rev-vdW-DF2 run on Al in place of one Si atom 3.0 Å below the Si-terminated NiSi2(111) surface (remark: this method missed its lab check on pure metals) finished: substitution energy E_sub (Al on the Si site, elemental solid reference states) = -0.82 eV, energy of the impurity at this site relative to the same kind of site 4.6 Å deep (negative means more stable here) = -0.03 eV
rev-vdW-DF2//r2SCAN+rVV10 run on a-Si3N4 surface bearing 4.3 NH2 groups and 4.3 NH groups per nm², reaction [C11H19O2]* + Ru(EtCp)2 → EtCp* + [C11H19O2]Ru(EtCp) (Ru(EtCp)2 = bis(ethylcyclopentadienyl)ruthenium) at a full inhibitor layer of 2,2,6,6-tetramethyl-3,5-heptanedione (enol) (bound by Hthd + NH2* → C11H19O2* + NH3; 1.7 per nm²), 1.16 nm² surface unit cell (remark: not checked against measurements; from a constrained structure, not a true saddle; its edge-sharing tetrahedra may be unusually reactive; one patch of a glass that a learned potential made; the slab has a lower form) finished: E_TS − E(separated reactants) = 9.81 eV, transition-state energy relative to the adsorbed state = 10.54 eV
r2SCAN+rVV10//rev-vdW-DF2 run on reaction Ti(CH3CH(CH3)OH)(CH3CH(CH3)O)2(NH)* → Ti(CH3CH(CH3)O)2(NH)* + CH3CH(CH3)OH* on N/Ti-terminated TiN(100) (remark: the same calculation in rev-vdW-DF2 missed its lab check) finished: transition-state energy relative to the adsorbed reactant = 0.57 eV
optB88-vdW//rev-vdW-DF2 run on NO on Cu(111), 0.9 nm² surface supercell (remark: lies above a mixture of thinner and denser layers in rev-vdW-DF2) finished: adsorption energy per adsorbate averaged over the adlayer, 15.5 per square nanometre, negative if bound = -0.92 eV